DFT results

Sb migration in bulk Rh | r2SCAN (remark: this method missed its lab check) | activation energy including any defect formation: 3.36 eV
α-cristobalite SiO2(101) surface with 4.9 single silanol groups per nm², band of the free O-H stretch of hydrogen-bonded OH2 bonded to La (one mode per cell) at the reacting site after the step La-O-H* + Hf(NMe2)4 → La-O-Hf(NMe2)3* + HNMe2 (earlier: LaCp3 binds at O-H and loses Cp as CpH, then H2O replaces the grafted group's Cp with OH, releasing CpH (twice)), in-plane cell area of 1.6 nm² | r²SCAN+rVV10 (remark: not checked against measurements; other bonds also changed, which the equation doesn't show; the product may have lower forms) | infrared intensity (per cell, field normal to the surface): 21 km/mol
initially bare hexagonal La2O3(0001), after replacing 1.7 O per nm² by 2 F each, reaction O(surface) + 2 HF(g) → 2 F(surface) + H2O(g), 1.20 nm² cell | RPBE//r²SCAN+rVV10 (remark: not checked against measurements) | mean reaction energy (from zero up to this coverage): -2.12 eV | mean reaction energy (from 0.8 per nm² up to this coverage): -2.35 eV
wurtzite gallium mononitride [#186], Mo_i center, charge +1, spin 1/2, about C3v symmetry, nucleus: Ga with 4 N at 1.82 to 2.20 Å and 1 Mo at 2.30 Å, 2.3 Å from the atom with the most spin, mean of 3 alike | HSE06 | quadrupole coupling eQVzz/h of ⁶⁹Ga: -81.3 MHz | field-gradient asymmetry η: 0.24 | net spin on the atom (in its Voronoi cell): 0.004 electrons | net s spin on the atom (in its PAW sphere): -0.003 electrons | net p spin on the atom (in its PAW sphere): -0.003 electrons | net d spin on the atom (in its PAW sphere): 0.003 electrons
amorphous phase of GeS2, one CO2 molecule, at one cell's bottleneck, in a ring of 10 Ge and 10 S atoms, centred 2.76 Å from the nearest atom of the undisturbed glass, closest contact O to S 2.96 Å | transition-state theory on r²SCAN+rVV10 (remark: not checked against measurements; a learned potential made the glass; uncertain by an order of magnitude or more; a real film may be far more permeable) | log10 of the permeability in mol/(m s Pa) (that cell's, dilute gas, 200 °C): -14.3 | log10 of the permeability in mol/(m s Pa) (that cell's, dilute gas, 400 °C): -14.4
bare β-Ga2O3 (010) surface, C atom (in CH3; bonded to 3 H, and to Ga of the surface) of reacted GaMe3 (split into C2H6Ga (on O) and CH3 (on Ga)), at a coverage of 0.73/nm² | r²SCAN ΔSCF on r²SCAN+rVV10 geometries (remark: not checked against measurements; the surface is metastable, as it has a lower form; other products may be lower) | core-level C 1s binding-energy shift (relative to C bonded to 3 H and Ga in gaseous GaMe3): -0.42 eV | initial-state part of the C 1s shift (relative to C bonded to 3 H and Ga in gaseous GaMe3): 0.79 eV | final-state (screening) part of the C 1s shift (relative to C bonded to 3 H and Ga in gaseous GaMe3): -1.21 eV
Ru(0001) with one hcp-bound O atom per four top-layer Ru atoms (2×2 periodicity), O atom (bonded to C and Hf, and to Ru of the surface; one of 2 alike) of intact adsorbed Hf(OtBu)4, at a coverage of 0.57/nm² | r²SCAN+rVV10 (remark: a bond of the surface opens) | bond length O-C: 1.47 Å | bond length O-Hf: 2.19 Å | bond length O-Ru (to the surface): 2.33 Å | height above the adsorbate-free surface's top heavy atom: 1.2 Å
As substituting for Sn in free-standing monolayer 1T-SnSe2 | HSE06 (remark: not checked against measurements) | formation energy when neutral (from solid As and α-Sn): 1.67 eV
(111) surface of platinum with 25% of its fcc hollows occupied by oxygen in a 2×2 superstructure, C atom (in C9H9O3Ru; bonded to 3 C and Ru; one of 2 alike) of the adsorbed product of the step Ru(dmbd)(CO)3 → C9H9O3Ru* + H* (Ru(dmbd)(CO)3 dissociates at a C-H bond of one of the diene's methyls; dmbd = 2,3-dimethylbutadiene), at a coverage of 0.94/nm² | PBEsol ΔSCF on r²SCAN+rVV10 geometries (remark: not checked against measurements; the program warned about the relaxation's electronic state; the product may have lower forms) | core-level C 1s binding-energy shift (relative to C bonded to 3 C and Ru in gaseous Ru(dmbd)(CO)3, after adding the adsorbate-free surface's work function): -1.10 eV
amorphous SiOCN with 11% H (modelled as Si40O40N18C10H14), reaction Si-N + CH3OH → Si-OCH3 + H-N of one molecule with one Si-N bond, at one 1.74 Å bond picked for a low transition state, with the attacked Si bonded to 1 O and 3 N, and the leaving N to 3 Si at angles of 110° and 115° to the bond | r²SCAN on r²SCAN+rVV10 geometries (remark: not checked against measurements; the glass is a bond-switching model) | energy of the molecule beside the bond before it reacts (relative to the free gas and the empty glass): -0.45 eV
gas-phase abstraction Rh(acac)(cod) + CH3 → Rh(CH3C(O)CHC(CH2)O)(cod) + CH4, acac: acetylacetonate, cod: 1,5-cyclooctadiene | PW6B95-D3(BJ)//ωB97X-D3(BJ) (remark: the same calculation in ωB97M-V missed its lab check on transition metals' reaction enthalpies) | reaction enthalpy at 298 K: -51.9 kJ/mol
solid In(C9H15O2)3 (C9H15O2 has SMILES CCCCC(C(C)=O)=C(C)[O-]), molecular crystal, SG P-1, 2 f.u./primitive cell, hypothetical packing modeled on the Co analog | rev-vdW-DF2 | mean In-O bond length: 2.149 Å | shortest intermolecular H-H contact: 2.13 Å | shortest intermolecular O-H contact: 2.44 Å | shortest intermolecular C-H contact: 2.83 Å | shortest intermolecular In-C contact: 4.38 Å
vacancy-compensated Gd-doped Pca2₁ HfO2, Gd on 6.25% of cation sites and vacancies on 1.56% of O sites, in-plane cell vectors of the polar phase's (111) plane scaled by -2% biaxial strain, own orientation of lowest energy, one special quasi-random Hf30Gd2O63 cell | HSE06 on r²SCAN+rVV10 geometries (remark: not checked against measurements; 4f levels left out) | highest filled level relative to the polar Pca21 film's (aligned at the anions): 0.00 eV | lowest empty level relative to the polar Pca21 film's (aligned at the anions): 0.00 eV
3C-carborundum [#216], Ag_Si center, 3C polytype, charge 0, spin 3/2, about Td symmetry, nucleus: Si with 4 C at 1.89 Å, 5.34 Å from the atom with the most spin, mean of 12 alike | DD-PBE0 on HSE06 geometries | net spin on the atom (in its Voronoi cell): 0.000 electrons
HF2⁻-induced rupture of the Si–Si bond in the model silicon cluster SiH3-SiH3 in water, with 1 more explicit water and 1 M etchant, adduct-forming associative path | ωB97M-V/C-PCM//B3LYP-D4 (remark: this method missed its lab check; with so few waters the separated reactants lie too high, so the etchant seems too reactive) | Gibbs energy of the reactant complex relative to the separated reactants (25 °C): 34.3 kJ/mol | Gibbs energy of the intermediate relative to the separated reactants (adduct, 25 °C): 59.0 kJ/mol | Gibbs energy of the second transition state relative to the separated reactants (Si-Si breaks and 2 H transfers, 25 °C): 94.0 kJ/mol | Gibbs energy of the product complex relative to the separated reactants (25 °C): -82.1 kJ/mol
α-AlF3 (11-20), top Al atom (originally bonded to 5 F) carrying 2 Br (the surface has 2 F fewer), surface area of 1.39 nm² per cell | r²SCAN+rVV10 (remark: a state may be metastable) | Bader charge of the Al atom: 2.59 e | total Bader charge of the ligands: -1.51 e | outward displacement of the Al atom: -0.03 Å | length of the Al atom's shortest bond to the surface: 1.79 Å | number of the Al atom's remaining bonds to the surface: 3
Ru at the coincidence interface of Ir(111) with Ta-terminated WC-type TaN(0001), one solute atom per 1.02 nm², matched at 16:13 surface cells, rotated by 13.9°, TaN strained by 2.7% and 2.7% | PBEsol (remark: the same calculation in r2SCAN missed its lab check; an idealized interface, with no sites tried inside the TaN; the conductor would break within itself first) | Rice-Wang change in the work of separation per solute atom (negative if embrittling) (solute on the TaN fracture surface): -0.02 eV
abstraction reaction BBr3 + GeH3 → BBr2 + GeH3Br in the gas phase | PBE0-D3(BJ)//ωB97X-D3(BJ) | reaction enthalpy at 298 K: 61.3 kJ/mol
trimolybdenum silicide [#223], Pt_Si center | PBEsol on r²SCAN geometries (remark: not checked against measurements) | solution energy (against bulk Pt and bulk Si): 0.97 eV
Si2H6* + Br* → SiH3SiH2* + HBr* on Si-terminated tetragonal MoSi2(112) at a precoverage of 6.5 Br/nm², in-plane cell area 1.24 nm² | RPBE//rev-vdW-DF2 (remark: the layer has a lower arrangement that the search missed; the barrier may be too high, as the path starts above the reactants' lowest state; the surface itself rearranges; the layer rearranges into a higher form than its reference, and a lower one may exist) | energy of the transition state less that on the clean surface, both relative to the gas: 2.48 eV
titanium disilicide [#63], free-standing (001) nanofilm (thickness 1.07 nm), 6-monolayer film, J ∥ [100], 300 K | PBEsol on rescaled r²SCAN geometries (remark: not checked against measurements) | ballistic conductance per width (Fermi level shifted by -0.2 eV): 6.82 G₀/nm | ballistic conductance per width (Fermi level shifted by -0.1 eV): 6.26 G₀/nm | ballistic conductance per width (Fermi level shifted by +0.1 eV): 4.55 G₀/nm | ballistic conductance per width (Fermi level shifted by +0.2 eV): 4.60 G₀/nm
reaction MoO2(acac)2* → MoO2(CH3C(O)CC(CH3)O)(acac)* + H* on Mo(110) precovered with 4.6 H per nm², 1.75 nm² cell, acac: acetylacetonate | optB88-vdW//rev-vdW-DF2 (remark: the same calculation in rev-vdW-DF2 missed its lab check on clean surfaces' barriers) | energy of the transition state relative to the gas-phase reactant: -5.11 eV | energy of the transition state less that on the clean surface, both relative to the gas: 0.16 eV
aluminium nitride [#186], ordered alloy with B substituting for 1 of 4 Al atoms, wurtzite-type Al3BN4, charge-neutral Cm cell, B ordered in full (0001) layers, (10-10)[-12-10] shear with the remaining stresses relaxed to zero | RPBE (remark: the cell distorts with no load, and only one orientation of that was followed; B has broken a bond, so the cell is no longer wurtzite) | true shear stress (at 21% shear strain): 11.0 GPa | true shear stress (at 22.8% shear strain): 10.8 GPa | true shear stress (at 24.5% shear strain): 10.4 GPa
ZrS2 [P-3m1], 1T polytype, in tension along [0001], other stresses relaxed | optB88-vdW | true tensile stress (at 1% tensile strain): 0.34 GPa | true tensile stress (at 2.5% tensile strain): 0.76 GPa | true tensile stress (at 5% tensile strain): 1.25 GPa | true tensile stress (at 7.5% tensile strain): 1.51 GPa | true tensile stress (at 10% tensile strain): 1.64 GPa | true tensile stress (at 12.5% tensile strain): 1.69 GPa